Simulation summary

crystal & space group & system & theory & result \\
\hline
AuErMg & P-62m & (20-21)-oriented surface & r²SCAN & E_surf 1.17 J/m2 \\
BHf8N7 & Fm-3m & - & r²SCAN & magnetization M 0.00 Bohr magnetons per atom \\